When Ni substituting for Co (8-fold site) in FeCo3Al2 (space group P4/mmm) (1 in 12) is calculated with PBEsol+DMFT, the largest lasting magnetic moment of any d shell in the paramagnetic regime is 2.518 μB and the largest instantaneous d-shell moment m$_{inst}$ is 2.744 μB.